BaScMg4 (F-43m)
functional: r2SCAN meta-GGA
permittivity at 633 nm (ε1): 5.3
permittivity at 633 nm (ε2): 13

BaCuGa6 (P4/mmm)
functional: r2SCAN meta-GGA
permittivity at 633 nm (ε1): -2.6
permittivity at 633 nm (ε2): 21

NbRuPd2 (P4/mmm)
functional: r2SCAN meta-GGA
permittivity at 633 nm (ε1): -3.5
permittivity at 633 nm (ε2): 44

Cr (Im-3m)
functional: r2SCAN meta-GGA
permittivity at 633 nm (ε1): 10
permittivity at 633 nm (ε2): 25